non-crystalline Sb17Te67Se16 by r2SCAN with HSE06's shift (remark: a learned potential made the glass) => n(1550 nm) 4.760
non-crystalline Ge17As8Se45Te30 by r2SCAN with HSE06's shift (remark: a learned potential made the glass) => n(1550 nm) 3.031
non-crystalline Ge20P12In8Se60 by r2SCAN with HSE06's shift (remark: a learned potential made the glass) => n(1550 nm) 2.640
amorphous As37Te63 by r2SCAN with HSE06's shift (remark: a learned potential made the glass) => n(1550 nm) 4.535
non-crystalline Ge36As21Te27S16 by r2SCAN with HSE06's shift (remark: a learned potential made the glass) => n(1550 nm) 3.997
amorphous As33Se67 by r2SCAN with HSE06's shift (remark: a learned potential made the glass) => n(1550 nm) 2.791
non-crystalline Ga26Ge25Se49 by r2SCAN with HSE06's shift (remark: a learned potential made the glass) => n(1550 nm) 3.165
non-crystalline As18Te55Se27 by r2SCAN with HSE06's shift (remark: a learned potential made the glass) => n(1550 nm) 4.225
non-crystalline Ge26Sb17Se57 by r2SCAN with HSE06's shift (remark: a learned potential made the glass) => n(1550 nm) 3.086
amorphous Ge13Sb5Se82 by r2SCAN with HSE06's shift (remark: a learned potential made the glass) => n(1550 nm) 2.690
amorphous Sb40Ge25Te35 by r2SCAN with HSE06's shift (remark: a learned potential made the glass) => n(1550 nm) 5.527
non-crystalline Ge34Si30Te36 by r2SCAN with HSE06's shift (remark: a learned potential made the glass) => n(1550 nm) 4.159
non-crystalline As8Se92 by r2SCAN with HSE06's shift (remark: a learned potential made the glass) => n(1550 nm) 2.651
non-crystalline As30Ge30Te28Se12 by r2SCAN with HSE06's shift (remark: a learned potential made the glass) => n(1550 nm) 4.104
non-crystalline Ge34Sb34Te32 by r2SCAN with HSE06's shift (remark: a learned potential made the glass) => n(1550 nm) 5.350
non-crystalline As45Se38S17 by r2SCAN with HSE06's shift (remark: a learned potential made the glass) => n(1550 nm) 2.827